DFT results

1. reaction Ni(CH2CHCH2)(Cp)* → Ni(CH2CHCH)(Cp)* + H* on Ni/Si-terminated NiSi(111) precovered with 2.6 N(CH3)2 per nm², 1.16 nm² cell: harmonic transition-state theory on rev-vdW-DF2 (remark: this method missed its lab check on clean surfaces' barriers; the layer rearranges into a higher form than its reference, and a lower one may exist; the barrier may be too low, as DFT didn't follow the whole path; any barrier to entering the layer is left out; may be too fast, as any rise to the separated fragments isn't counted) log₁₀ of the reaction probability per gas-surface collision at 300 °C, without blocking by the layer -3.7